Simulation summary

When an isolated sheet of BiSbSeTe2 is calculated with HSEsol, the theoretical band gap is 1.06 eV.
When orthorhombic GeSiO4 (space group Cmmm, orthorhombic) (+3% biaxial strain in (001), no Poisson relaxation) is calculated with HSE06@PBE, the theoretical band gap is 4.37 eV.